Simulation summary

Within hybrid DFT (HSE06), Sn substituting for Al (8-fold site) in Ca3Ag2Al9 (space group C2/m) (1 in 18) is found to have an average DOS within approximately ±0.4 eV of the Fermi level of 0.232 states/eV per atom.
Within DFT (LDA), I substituting for Te in cubic V$_{3}$Te (space group #223) (substituted fraction x = 1/8) is found to have an average DOS within approximately ±0.4 eV of the Fermi level of 0.685 states/eV per atom.
Se substituting for B in WB (space group C2/c) (1 in 14) was studied in DFT (r2SCAN), where its average DOS within approximately ±0.4 eV of the Fermi level equals 0.361 states/eV per atom.
Within optB88-vdW, La substituting for Y in hexagonal Y$_{2}$IrAl$_{3}$ (space group #194) (substituted fraction x = 1/12) is found to have an average DOS within approximately ±0.4 eV of the Fermi level of 0.588 states/eV per atom.
Pb substituting for Al in cubic V$_{3}$Al$_{2}$C (space group #213) (substituted fraction x = 1/8) was studied in MS-PBEl, where its average DOS within approximately ±0.4 eV of the Fermi level equals 0.531 states/eV per atom.
cubic Y$_{2}$ZnAl (space group #225) was studied in DFT (r2SCAN), where its average DOS within approximately ±0.4 eV of the Fermi level equals 0.567 states/eV per atom.
Al substituting for Ge in cubic V$_{7}$Ge (space group #200) (substituted fraction x = 1/4) was studied in DFT (r2SCAN), where its average DOS within approximately ±0.4 eV of the Fermi level equals 1.028 states/eV per atom.
orthorhombic Sc$_{3}$Au$_{3}$Zn$_{2}$Sn (space group #38) was studied in DFT-PBEsol, where its average DOS within approximately ±0.4 eV of the Fermi level equals 0.460 states/eV per atom.
Na substituting for Ta in 1T-tantalum disulphide (doped with 11.1% sodium) was studied in DFT-PBEsol, where its average DOS within approximately ±0.4 eV of the Fermi level equals 0.354 states/eV per atom.
Neutral interstitial C in hexagonal tantalum(IV) carbide (space group #194) (calculated in a cell of 36 atoms) was studied in DFT (r2SCAN), where its average DOS within approximately ±0.4 eV of the Fermi level equals 0.352 states/eV per atom.
Within DFT (r2SCAN), Ti substituting for vanadium in hexagonal CaVB$_{4}$ (space group #191) (substituted fraction x = 1/4) is found to have an average DOS within approximately ±0.4 eV of the Fermi level of 0.318 states/eV per atom.
tetragonal Sr$_{4}$Mn$_{3}$ReSi$_{4}$ (space group #121) was studied in r2SCAN+rVV10, where its average DOS within approximately ±0.4 eV of the Fermi level equals 0.485 states/eV per atom, its degree of spin polarisation around E$_{F}$ equals 1.77 % and its largest local spin magnetic moment μ$_{spin}$ equals 3.811 μ_B.